DFT results

LiLa$_4$AuO$_8$ (space group Cmmm)
functional: r²SCAN
bulk over shear modulus: 2.21
longitudinal sound speed: 5.28 km/s
transverse sound speed: 2.81 km/s
mean sound speed: 3.14 km/s
Debye temperature: 381 K
minimum lattice thermal conductivity: 1.0 W/(m K)

Pd3Ag2Au3 (space group Immm)
functional: r²SCAN
remark: metallic, and in good metals electrons carry most of the heat
bulk over shear modulus: 3.39
longitudinal sound speed: 3.84 km/s
transverse sound speed: 1.77 km/s
mean sound speed: 1.99 km/s
Debye temperature: 234 K
minimum lattice thermal conductivity: 0.64 W/(m K)